First-principles data

| Crystal | Symmetry | Case | Method | Remark | Result |
|---|---|---|---|---|---|
| KSbSe2(001) slab | P2/c | film thickness 6.3 Å | r2SCAN | - | ionization potential (IP) 5.06 eV |
| AlGa2N3(10-10) slab | P-3m1 | film thickness 7.7 Å | PBE | - | γ_surf 2.70 J m⁻² |
| Sn2SSe | Pmc2_1 | sheet, layer count 3 | rev-vdW-DF2 | - | mean nearest-neighbour distance 2.684 angstrom; height difference Δz between the highest and lowest atoms 14.37 angstrom; mean interlayer spacing ⟨d⟩ 5.729 angstrom |
| A-type Y2O3 | P-3m1 | (0001) surface, 11.6 Å film | PBEsol | - | ionization potential (IP) 6.39 eV |
| Hf2NbCN2 | Pmm2 | O substitutional on N (ON) (site 3 of 4), O doping level: 25% | PBE | doubtful: the average over energy may be far from the value at the Fermi level itself, and can even change the other way | mean density of states in a window of roughly ±0.4 eV centred on E_F 0.319 states/eV per atom |
| sulphotsumoite (Bi3Te2S) | - | neutral S-on-Bi antisite (SBi) (next to 3 S), 36 atoms/cell | PBE+D3(BJ) | - | computed occupied-unoccupied gap 0.000 eV |
| Sr4MgZnN4 | Cmmm | (100) surface, 5.4 Å film | HSE06@PBE | - | computed smallest direct gap 1.151 eV |
| Ni2AlAs(010) slab | Pmc2_1 | film thickness 17.0 Å | PBE | - | mean density of states in a window of roughly ±0.2 eV centred on E_F 0.479 states/eV per atom |